Computed values

Calculations on a Ga atom (bonded to 5 O; 3.25 Å from the defect) at interstitial H (charge -1; as a hydroxyl; nearest metals Zn at 2.3 Å, Zn at 2.5 Å, Zn at 2.6 Å, In at 2.7 Å and Ga at 3.3 Å) in amorphous InGaZnO4 with DFT (r2SCAN) (remark: such values missed their lab check; a learned potential made the glass; it may ionize in a larger cell; metals trap two of the electrons, and in HSE06 such forms are almost never as stable as charge +1) yield a gallium-71 quadrupolar coupling C_Q of 11.3 MHz and an asymmetry parameter of the nuclear quadrupole interaction of 0.72.